DFT results

Compound	Functional	Remark	Result
P6/mmm SrPd5 (10-10)/P-3m1 La2O3 (0001) interface	r2SCAN+rVV10 with HSE06 band edges	this method failed a lab check: a barrier's change between two metals on one substrate	ΦBn 2.93 eV; ΦBp 2.34 eV
P-6m2 MoP (10-10)/P21 HfZrO4 (001) [ferroelectric hafnia (100)] interface, fit 2	r2SCAN+rVV10	-	shortest nearest-neighbour distance across the interface 1.67 Å; interface dipole 0.897 eV